Calculations on monoclinic Hg2WO4 (C2/c) with r2SCAN with independent particles and HSE06's gap, at long wavelengths yield a long-wave birefringence by independent particles of 0.410 and a long-wave refractive index by independent particles of 2.33.
With r2SCAN meta-GGA, we obtain for ZnSc2O4 (Fd-3m) (temperature: 300) a lattice thermal conductivity in its best direction at 300 K by the Boltzmann equation in r2SCAN of 15.17 W/(m K), a mean lattice thermal conductivity with one isotope of each element at 300 K by the Boltzmann equation in r2SCAN of 15.36 W/(m K), a share of the heat-carrying phonons' scattering that is by four-phonon collisions at 300 K by the Boltzmann equation in r2SCAN of 5.9 %, a free path beyond which half of the heat is carried at 300 K by the Boltzmann equation in r2SCAN of 94.9 nm, a lattice thermal conductivity along a at 300 K by the Boltzmann equation in r2SCAN of 15.17 W/(m K) and a lattice thermal conductivity along b at 300 K by the Boltzmann equation in r2SCAN of 15.17 W/(m K).
Calculations on monoclinic B2O3 (Cc) with r2SCAN meta-GGA yield a formation energy of -2.43 eV/atom. Experiment gives B2O3 (phase not stated) a formation enthalpy of -1264 kJ/mol, or -2.62 eV/atom (298 K).
With r2SCAN meta-GGA, we obtain for rhombohedral Ba3Tm2Lu2O9 (R3) a bulk modulus of 121 GPa.
With DFT (PBEsol), we obtain for hexagonal TiVAl4B12 (P6mm) a logarithmic mean energy of the phonons that couple of 46.9 meV, a London penetration depth without defects of 55 nm, a coherence length without defects of 178 nm, a spread of the superconducting gap over the Fermi surface of 114 % and a product of λ and the phonons' mean square energy of 1760 meV².
Calculations on triclinic Li5Nb5WO18 (P1) with r2SCANh yield a theoretical band gap with spin-orbit coupling of 5.11 eV, a density of 4.80 g/cm³ and an energy above competing phases of 50 meV/atom.
Calculations on triclinic Zr3Ti5Re (P1) with r2SCAN meta-GGA yield a density of 6.82 g/cm³, an energy above competing phases of 52 meV/atom, a cohesive energy of 5.41 eV/atom and a states at Fermi level of 1.16 per eV per atom.
Calculations on tetragonal Fe3Co2NiSi2 (P-4m2) (temperature: 600) with r2SCAN meta-GGA yield a share of the heat-carrying phonons' scattering that is by four-phonon collisions at 600 K by the Boltzmann equation in r2SCAN of 9.0 % and a free path beyond which half of the heat is carried at 600 K by the Boltzmann equation in r2SCAN of 8.6 nm.
With r2SCAN meta-GGA, we obtain for Tc7Ir (P-6m2) a net magnetic moment of 0.00 μB/atom.
With DFT-LDA, we obtain for tetragonal Pd7Zn3(105) (P4/mmm) a surface energy of 1.75 J/m2.
Calculations on triclinic Na2ZnGa3F12 (P-1) with r2SCAN meta-GGA yield a formation energy of -2.73 eV/atom.
Calculations on HfZrRuPtSnTe (Pmm2) with r2SCAN meta-GGA yield a net magnetic moment of 0.00 μB/atom.